At the r2SCAN+U level, CuO₃Ti [P1] shows a bulk modulus of 198 GPa.
At the r2SCAN level, HfIn₂O₅ [P2₁/c] shows an enthalpy of formation of -2.52 eV/atom.
According to r2SCAN, O₅PmScSi [P2₁/c] (remark: 4f levels left out) has a calculated bandgap of 5.25 eV.
According to r2SCAN, Ga₂MoO₆ [P2/c] has an enthalpy of formation of -2.04 eV/atom.
At the r2SCAN level, Au₄Hf₃In₅ [P4̄3m] (temperature: 940, phases: both) shows an AIMD crystal volume at 940 K of 23.40 Å³ per atom.
At the r2SCAN level, CuMn₂N₄W [I4̄] shows a magnetic moment per atom of 0.09 Bohr magnetons per atom.
According to r2SCAN, K6MgSi8 [P212121] has a calculated density of 1.65 g/cm³, an energy above the convex hull of competing phases of 40 meV atom⁻¹ and an atomization energy per atom of 3.04 eV/atom.
According to r2SCAN+rVV10, LiSTeY [R3m] has a magnetic moment per atom of 0.00 Bohr magnetons per atom.